Calculated properties

Formula & Space group & System & Method & Work function [eV] \\
\hline
MgLaIrSi2(100) surface & I-4m2, No. 119 & 6.2 Å thick & PBEsol & 3.77 \\
L12 Mn3Sb & Pm-3m & (111) surface, 4.3 Å film & r2SCAN+rVV10 & 3.98 \\